PBEsol ΔSCF on r2SCAN+rVV10 geometries run on bare a-InGaZnO₄, surface Zn atom (bonded to 3 O, and to N of the adsorbate; 1.2 Å below the adsorbate-free surface's top heavy atom) beside reacted Ti(NMe2)4 (split into C6H18N3Ti (on O and Zn) and C2H6N (on Ga)), adsorption density 0.86 nm⁻² (remark: its lab check passed, but had no case like this; one small patch, and a learned potential made the glass; other products may be lower) finished: XPS chemical shift of Zn 2p3/2 from the substrate component = 0.33 eV
HSE06 ΔSCF on r2SCAN+rVV10 geometries run on (0001)-oriented wurtzite-phase ZnO, surface-hydroxylated to 5.6 bridging OH groups/nm², surface Zn atom (bonded to 4 O; 1.2 Å below the adsorbate-free surface's top heavy atom; one of 3 alike) beside reacted SiCl4 (split into Cl3Si (on O) and Cl (on Zn)), adsorption density 0.92 nm⁻² (remark: its lab check passed, but had no case like this; the slab has an unscreened polarization field; the slab's own field lowers the top's lines by roughly 0.2 eV against the substrate's; other products may be lower) finished: XPS chemical shift of Zn 2p3/2 from the substrate component = 0.62 eV